Formula  Symmetry  System  Theory  Remark  (2-/3-) thermodynamic transition level above the valence band edge [eV]  (2-/3-) thermodynamic transition level below the conduction band edge [eV]
monoclinic ZrO2  P21/c  Rh on Zr's site, net spin 1 μB at charge -2 and 0 μB at charge -3  DFT (r2SCAN)  one charge is never the lowest (negative U); this method missed its lab check  3.16  1.00